First-principles data

HSE predicts that a chemically disordered alloy of V0.125Ge0.875S (Pnma) (remark: The cell didn't keep the structure that is given, since its layers have bonded to each other (one V-S contact between them has closed from 3.18 to 2.51 Å), so its values are those of a distorted form) has a calculated bandgap of 1.58 eV.
r²SCAN gives Ag1 O14 P4 Ru2 (P-1) (at 300 K) a median mean free path (MFP) of heat-conducting phonons of 2.9 nm, a median group speed of heat-conducting phonon modes of 2.0 km s⁻¹ and a median τ of heat-carrying phonons of 1.5 ps.